First-principles data

- PdNiIn$_2$Bi in P3m1, (10$\bar{1}$0) biaxial strain, ε$_∥$ = +2.25%, ε$_⊥$ = 0: DFT-r2SCAN (remark: doubtful) energy difference ΔE with respect to the unstrained lattice 10.45 meV per atom
- SnS$_2$ (tin disulfide) in P2$_1$/c, biaxially strained by -3% in the (100) plane: r2SCAN+D3(BJ) energy difference ΔE with respect to the unstrained lattice 7.398 meV per atom, mean in-plane normal stress in the tension-positive convention -1.468 GPa
- LaY2O4 in Cmcm, -1.5% biaxial strain in the (001) plane: DFT-HSE06 energy difference ΔE with respect to the unstrained lattice 5.948 meV per atom, mean in-plane normal stress in the tension-positive convention -4.296 GPa
- scheelite-type barium tungstate, biaxially strained by -1.5% in the (001) plane: DFT-PBEsol energy difference ΔE with respect to the unstrained lattice 3.123 meV per atom, mean in-plane normal stress in the tension-positive convention -1.762 GPa
- HfSe$_3$ (hafnium triselenide) in P2$_1$/m, +2% uniaxial deformation along [100]: r2SCAN+D3(BJ) energy difference ΔE with respect to the unstrained lattice 2.576 meV per atom, uniaxial stress (+ tensile, − compressive) 1.767 GPa
- VHfCN in R3m, -1.5% uniaxial strain along [1-100]: PET-MAD-S 1.6 (machine-learned potential) energy difference ΔE with respect to the unstrained lattice 2.816 meV per atom, uniaxial stress (+ tensile, − compressive) -5.785 GPa
- Zr5TaGe4 in P4/m, -2% biaxial strain in the (001) plane: GAM energy difference ΔE with respect to the unstrained lattice 14.37 meV per atom, mean in-plane normal stress in the tension-positive convention -5.814 GPa
- zinc-blende gallium nitride, -0.8% uniaxial deformation along [110]: Tersoff (force field) energy difference ΔE with respect to the unstrained lattice 0.584 meV per atom, uniaxial stress (+ tensile, − compressive) -2.048 GPa
- ZnInGeAs$_3$ in Cm, (001) biaxial strain, ε$_∥$ = +3%, ε$_⊥$ = 0: MACE-MPA-0 (machine-learned potential) energy difference ΔE with respect to the unstrained lattice 16.09 meV per atom, mean in-plane normal stress in the tension-positive convention 3.148 GPa
- ordered Pt$_2$AgIn$_{0.5}$Ga$_{0.5}$ in P4/mmm, biaxially strained by -2% in the (001) plane: PET-MAD-S 1.6 (machine-learned potential) energy difference ΔE with respect to the unstrained lattice 7.765 meV per atom, mean in-plane normal stress in the tension-positive convention -3.958 GPa
- ordered Sn$_{0.4}$Ge$_{0.6}$Se$_{0.4}$Te$_{0.6}$ in Imm2, +3% uniaxial deformation along [001]: PET-OMat-S (machine-learned potential) energy difference ΔE with respect to the unstrained lattice 1.878 meV per atom, uniaxial stress (+ tensile, − compressive) 0.675 GPa
- Zn3Sb2 in C2/m, +1.2% biaxial strain in the (010) plane: DFT-r2SCAN energy difference ΔE with respect to the unstrained lattice 1.755 meV per atom, mean in-plane normal stress in the tension-positive convention 1.042 GPa
- 21H-silicon carbide in P3m1, (0001) biaxial strain, ε$_∥$ = +3%, ε$_⊥$ = 0: EDIP (force field) energy difference ΔE with respect to the unstrained lattice 32.37 meV per atom, mean in-plane normal stress in the tension-positive convention 16.10 GPa
- SrSb$_4$O$_6$Br$_2$ in I4/mmm, biaxially strained by -0.75% in the (001) plane: r2SCAN+D3(BJ) energy difference ΔE with respect to the unstrained lattice 1.243 meV per atom, mean in-plane normal stress in the tension-positive convention -1.504 GPa
- χ-WCo$_3$, biaxially strained by -2.4% in the (0001) plane: HSEsol (remark: doubtful) energy difference ΔE with respect to the unstrained lattice 30.66 meV per atom, mean in-plane normal stress in the tension-positive convention -19.33 GPa
- HoSe (holmium monoselenide) in I4/mmm, uniaxial [100] strain of +3%, laterally clamped: PET-OMat-S (machine-learned potential) energy difference ΔE with respect to the unstrained lattice 6.316 meV per atom, uniaxial stress (+ tensile, − compressive) 2.839 GPa
- ZnIn$_4$P$_4$Se in R3m, biaxially strained by +2.4% in the (0001) plane: PET-OMat-S (machine-learned potential) energy difference ΔE with respect to the unstrained lattice 10.89 meV per atom, mean in-plane normal stress in the tension-positive convention 2.732 GPa
- Li$_2$SnF$_6$ (lithium hexafluorostannate) in P321, biaxially strained by -1% in the (10$\bar{1}$0) plane: DFT-PBEsol (remark: doubtful: the cell isn't fully relaxed) energy difference ΔE with respect to the unstrained lattice 0.591 meV per atom, mean in-plane normal stress in the tension-positive convention -0.542 GPa
- TaVIr$_{10}$ in Imm2, biaxially strained by +1.2% in the (001) plane: PET-OMat-S (machine-learned potential) energy difference ΔE with respect to the unstrained lattice 7.633 meV per atom, mean in-plane normal stress in the tension-positive convention 6.862 GPa
- Ir$_7$Sn in Fm$\bar{3}$m, +2.4% uniaxial deformation along [110]: PET-MAD-S 1.6 (machine-learned potential) energy difference ΔE with respect to the unstrained lattice 10.06 meV per atom, uniaxial stress (+ tensile, − compressive) 8.714 GPa
- Sr$_2$Zn$_3$Al$_5$ in P$\bar{4}$m2, (110) biaxial strain, ε$_∥$ = +3%, ε$_⊥$ = 0: DFT-PBEsol energy difference ΔE with respect to the unstrained lattice 14.64 meV per atom, mean in-plane normal stress in the tension-positive convention 3.679 GPa
- Co2GaGe in Fm-3m, +1.5% uniaxial strain along [111]: PET-OMat-S (machine-learned potential) energy difference ΔE with respect to the unstrained lattice 1.082 meV per atom, uniaxial stress (+ tensile, − compressive) 1.806 GPa
- InGeP in P3m1, +1.5% biaxial strain in the (0001) plane: r2SCAN+D3(BJ) energy difference ΔE with respect to the unstrained lattice 5.008 meV per atom, mean in-plane normal stress in the tension-positive convention 2.152 GPa
- Au$_3$Cu in Pmmn, biaxially strained by +1.6% in the (001) plane: EAM (force field) energy difference ΔE with respect to the unstrained lattice 3.199 meV per atom, mean in-plane normal stress in the tension-positive convention 2.153 GPa